Simulation summary

Within r2SCAN meta-GGA, Au₂AgCuMg₂Sc₂ (001) in #115 (terminated by AgAu over ScMg) is found to have a work function of 4.27 eV.
Within r2SCAN meta-GGA, PtNi₃ (100) in #123 (terminated by half a layer of Ni over NiPt) is found to have an outer atoms move out from slab middle (Ni) of -0.21 Å.
A neutral Sn monovacancy (VSn) in cubic antiperovskite SnBa₃O (Sn-rich) was studied in r2SCAN+rVV10, where its unrelaxed formation energy equals 3.91 eV.
Within HSE06 hybrid DFT, interstitial H in CsPbAsO4 in P21/m (remark: further charges may be stable) is found to have a transition level above valence band (+1/-1) of 3.32 eV and a transition level below conduction band (+1/-1) of 1.41 eV.